DFT results

Sr3VMnO8 (R3m) (+3% biaxial strain in the (0001) plane, other dimensions held) was studied in LDA+U, where its harmonic mean of the directional hole effective masses equals 3.522 m₀ and its largest single-site spin moment (m_max) equals 1.903 μB. SnSi₅C₆ (P3m1) was studied in GGA-PBE, where its harmonic mean of the directional hole effective masses equals 0.623 m₀.